{"compound": "diopside (CaMgSi2O6)", "space_group": "C2/c", "system": "neutral Si vacancy, Si-rich", "method": "DFT-r2SCAN", "unrelaxed formation energy [eV]": 15.84, "change of net moment [μB]": 2}
{"compound": "chalcopyrite ZnGeAs₂", "space_group": "I-42d", "system": "Ge-on-Zn antisite, at the allowed chemical potentials that minimize its formation energy", "method": "r2SCAN with HSE06 band edges", "formation energy with Fermi level at valence band top (charge +2) [eV]": 0.08, "formation energy with Fermi level at valence band top (charge +1) [eV]": 0.82, "formation energy with Fermi level at valence band top (charge 0) [eV]": 1.81, "formation energy with Fermi level at valence band top (charge -1) [eV]": 3.58, "formation energy with Fermi level at valence band top (charge -2) [eV]": 4.73}
{"compound": "BaAu₂P₄", "space_group": "Fddd", "system": "As substitutional on P, at the allowed chemical potentials that minimize its formation energy", "method": "r2SCAN with HSE06 band edges", "formation energy with Fermi level in mid gap [eV]": 0.09}
{"compound": "ZrSeS₂", "space_group": "P2₁/m", "method": "DFT-HSE06", "theoretical layer band gap [eV]": 1.34}